Simulation summary

PBEsol+DMFT run on orthorhombic molybdenum vanadium rhenium telluride Mo2VReTe8 (Imm2, #44) finished: largest persistent d-electron local moment in the paramagnet = 0.070 Bohr magnetons, largest unscreened (instantaneous) d-shell local moment = 1.913 Bohr magnetons
r2SCAN-L run on tetragonal ScCu4ZnAl2 intermetallic (P4/mmm, #123), V_Cu[0], 32-atom cell finished: DOS near EF (about ±0.4 eV) = 0.370 states/eV per atom
DFT (LDA) run on tetragonal FeRh4ZnIn2 intermetallic (P4/mmm, #123), Sn_In (site 1 of 2), 25% Sn finished: DOS near EF (about ±0.4 eV) = 0.700 states/eV per atom, electron spin polarization in an energy window around EF = -61.99 %, total spin magnetic moment of the cell = 8.301 Bohr magnetons, maximum local spin moment = 3.103 Bohr magnetons
DFT-HSE06 run on rhombohedral Al4 As3 Ga1 N2 (R3m, #160), (11-20) facet, 7.3 Å film (remark: doubtful: the cells may differ in a second way, such as a distortion that only some of them made, so their differences needn't come from the stated change) finished: ionization potential (IP) = 5.48 eV
DFT (LDA) run on hexagonal SrPtIn intermetallic (P-62m, #189) finished: DOS near EF (about ±0.2 eV) = 0.554 states/eV per atom
r2SCAN-L run on cubic rubidium cadmium zinc fluoride Rb2CdZnF6 (Fm-3m, #225) finished: median optical transition energy = 14.33 eV
optB86b-vdW run on tetragonal Ru3Pt5 intermetallic (P4/mmm, #123), Ag_Ru (site 2 of 2), 16.7% Ag finished: DOS near EF (about ±0.4 eV) = 1.316 states/eV per atom
DFT-PBEsol run on hexagonal Zr3Au3Cu2 intermetallic (P-62m, #189) finished: formation energy from the elements = -0.42 eV/atom
DFT-r2SCAN run on orthorhombic indium aluminum antimonide In6AlSb7 (Imm2, #44), Al_Sb[0] (site 4 of 4), 28-atom cell finished: mean radial shift ⟨Δr⟩ of the defect's first neighbours (negative if inward) = -0.119 angstrom, maximum atomic displacement in the host lattice = 0.188 angstrom
SOGGA run on orthorhombic niobium titanium silicide NbTi5Si6 (Immm, #71), C_i[0], 24-atom cell (remark: doubtful: the average over energy may be far from the value at the Fermi level itself, and can even change the other way) finished: DOS near EF (about ±0.4 eV) = 0.611 states/eV per atom
DFT-r2SCAN run on Bi2O2Se (I4/mmm), Pd substituting for Bi, 1 in 10 finished: calculated widest band gap in the vicinity of the Fermi level = 1.211 eV, calculated gap between the highest occupied and lowest unoccupied levels = 0.000 eV
DFT-r2SCAN run on tetragonal Nb5Ga3 intermetallic (I4/mcm, #140), (101) facet, 6.8 Å film finished: surface energy = 2.26 J/m2